DFT results

Cd2ZnSeTe2 in I-4m2, +1.2% shear strain between [001] and [100]
functional: HSE06 hybrid DFT
mean NN distance: 2.674 Å
shortest bond length from Te to its first coordination sphere: 2.668 Å
longest center-to-vertex distance in the Te coordination polyhedron: 2.820 Å

trigonal InSnSb in P3m1, No. 156
functional: SevenNet-l3i5 (machine-learned potential)
volume: 31 Å³/atom

tetragonal ScRhGa5 in P4/mmm, No. 123
functional: PET-OMat-S (machine-learned potential)
remark: without LO-TO splitting
highest-frequency Γ mode without LO–TO splitting: 245 1/cm

arsenopyrite-type IrN2, -2.4% biaxial strain in the (010) plane
functional: r2SCAN meta-GGA
calculated Eg: 0.7 eV

rhombohedral CoNi2Mn in R-3m, No. 166
functional: PET-OMat-S (machine-learned potential)
volume: 11 Å³/atom

tetragonal NbWMo2Si8 in P4/mmm, No. 123
functional: DFT (PBEsol)
incompressibility: 213 GPa

orthorhombic Al3GaPAsSb2 in Amm2, No. 38
functional: r2SCAN+D4
volume: 25 Å³/atom

trigonal HfSSe in P3m1, No. 156
functional: HSE06+D3(BJ)
volume: 22 Å³/atom

SrCuAs in P63/mmc
functional: PET-OMAD-S (machine-learned potential)
incompressibility: 60 GPa

Te2Se in P63mc, +3% uniaxial strain along [1-100]
functional: DFT-LDA
volume: 28 Å³/atom

Ga5PAs3Sb in Imm2
functional: GFN1-xTB (tight binding)
Hill shear modulus: 27.66 GPa
polycrystalline Young's modulus (Hill): 71.70 GPa
Poisson's ratio from the Hill-averaged bulk and shear moduli: 0.296
Vickers hardness HV from an empirical formula: 4.176 GPa
aggregate compressional wave velocity VP: 4.418 km/s
transverse acoustic velocity vT in polycrystalline form: 2.378 km/s

Na3Ag2AuF6 in C2/m, -0.8% biaxial strain in the (001) plane
functional: SevenNet-0 (machine-learned potential)
volume: 16 Å³/atom

monoclinic NaCrTiS4 in Cm, No. 8
functional: HSE06 hybrid DFT
lowest zone-center optical phonon frequency (negative if imaginary): 51.19 1/cm

tetragonal Mn2GeS4 in I-42m, No. 121
functional: DFT (PBEsol)
calculated direct gap Eg,dir: 1.294 eV

rhombohedral CdNS3 in R-3, No. 148
functional: HSE06+D3(BJ)
average DOS within approximately ±0.4 eV of the Fermi level: 0.123 states/eV per atom

rhombohedral SnH in R-3m, No. 166
functional: HSE06+D3
remark: doubtful: it relaxed to a cell whose proportions differ from the given one's by over 8%
calculated Eg: 0.7 eV

Ru2PtNi in P4mm
functional: DFT (PBEsol)
lowest zone-center optical phonon frequency (negative if imaginary): 112.2 1/cm
ρph(300 K) in the ab plane: 11.15 micro-ohm cm
e-ph resistivity at 300 K (I ∥ c): 16.54 micro-ohm cm
electron-phonon coupling strength λ: 0.498
mean free path of electrons at 300 K: 4.785 nm

cubic MgHfIrTl in F-43m, No. 216
functional: TM
calculated direct gap Eg,dir: 1.017 eV

tetragonal InAl2P3 in I-4m2, No. 119, +2% biaxial strain in the (001) plane, other dimensions held
functional: HSE06 hybrid DFT
calculated Eg: 2.3 eV

tetragonal ZrTi2InC in P4/mmm, No. 123
functional: HSE06 hybrid DFT
elastic tensor component C33: 310.2 GPa
elastic tensor component C44: 73.09 GPa
Poisson's ratio from the Hill-averaged bulk and shear moduli: 0.251
aggregate compressional wave velocity VP: 6.630 km/s
transverse acoustic velocity vT in polycrystalline form: 3.824 km/s
Debye temperature (elastic): 498.6 K

rhombohedral Ga3AlN3P in R3m, No. 160
functional: DFT (PBEsol)
remark: doubtful: the gap is so narrow that the bands may be inverted
average electron effective mass: 0.22 m_0

hexagonal Y2TeS in P63/mmc, No. 194
functional: PET-MAD-S 1.6 (machine-learned potential)
volume: 25 Å³/atom

tetragonal ScIrRhSi2 in I-4m2, No. 119
functional: HSE06 hybrid DFT
formation energy from the elements: -1.2 eV/atom

Na2CdSiSeTe3 in Cm
functional: r2SCAN meta-GGA
volume: 31 Å³/atom

TiTaRu2 in Cmcm
functional: r2SCAN meta-GGA
remark: doubtful: the average over energy may be far from the value at the Fermi level itself, and can even change the other way
average DOS within approximately ±0.2 eV of the Fermi level: 0.921 states/eV per atom

monoclinic SnGe2Se6 in C2/c, No. 15
functional: DFT (PBEsol)
calculated direct gap Eg,dir: 1.022 eV

trigonal YCu3Sb2 in P-3m1, No. 164
functional: DFT (PBEsol)
remark: doubtful: the cell is unstable against strain in DFT
elastic tensor component C11: 173.7 GPa
elastic tensor component C12: 76.67 GPa
elastic tensor component C13: 60.11 GPa
elastic tensor component C33: 120.1 GPa
elastic tensor component C44: -13.25 GPa

tetragonal AgCaSbO4 in I-4, No. 82
functional: DFT (PBEsol)
average electron effective mass: 0.48 m_0

fluorite-type SrF2, +1.5% shear strain between [001] and [110]
functional: r2SCAN meta-GGA
remark: without LO-TO splitting
highest-frequency Γ mode without LO–TO splitting: 290 1/cm
experimental value: unstrained SrF2 (fluorite, Fm-3m): highest zone-centre phonon 383 cm⁻¹ (300 K)

Pb4Se2STe in Cm
functional: PET-MAD-S 1.6 (machine-learned potential)
remark: without LO-TO splitting
highest-frequency Γ mode without LO–TO splitting: 169 1/cm

cubic W6MoSn in Pm-3, No. 200
functional: optB88-vdW
volume: 17 Å³/atom

trigonal GeSn3S7Se in P3m1, No. 156, on the lattice of HfSn3S7Se
functional: r2SCAN+rVV10
calculated direct gap Eg,dir: 0.915 eV